When Sc2CoAl4Si2 in I4/mmm is calculated with DFT-r2SCAN, the interband ε2 (3 eV) is 17 and the interband ε2 (5 eV) is 15.
We ran DFT-r2SCAN on monoclinic LaCu2As2O4Se2 in C2/m, no. 12 and found that its interband ε2 (3 eV) is 3.8 and its interband ε2 (5 eV) is 4.9.